Calculated properties

When HfCoSn (F-43m) is calculated with r²SCAN, the formation enthalpy is -0.35 eV per atom.
We ran r²SCAN on Zn (P-3m1) and found that its formation enthalpy is 0.01 eV per atom.
We ran r²SCAN+rVV10 on rhombohedral LaN2Sr2 (R-3m, no. 166) and found that its formation enthalpy is -1.06 eV per atom.
We ran r²SCAN on hexagonal AcCuSi (P6_3/mmc, no. 194) and found that its formation enthalpy is -0.59 eV per atom.
We ran r²SCAN on monoclinic Ge2N3Na (Cm, no. 8) and found that its formation enthalpy is -0.32 eV per atom.
When Ba5Cl2F8 (R3m) is calculated with r²SCAN, the formation enthalpy is -3.90 eV per atom.
We ran r²SCAN+rVV10 on orthorhombic LaInO3 (Pnma) and found that its formation enthalpy is -2.86 eV per atom.
We ran r²SCAN on trigonal Ni2P2Zr (P-3m1, no. 164) and found that its formation enthalpy is -1.00 eV per atom.
We ran r²SCAN+rVV10 on CuZrTe2 (P-3m1) and found that its formation enthalpy is -0.60 eV per atom.
When triclinic AgRe3Se5 (P-1, no. 2) is calculated with r²SCAN+rVV10, the formation enthalpy is -0.34 eV per atom.
When orthorhombic CdF6NaY (Imm2, no. 44) is calculated with r²SCAN, the formation enthalpy is -3.49 eV per atom.
We ran r²SCAN on monoclinic ordered Hf0.5Zr0.5Sb (P2_1, no. 4) and found that its formation enthalpy is -0.71 eV per atom.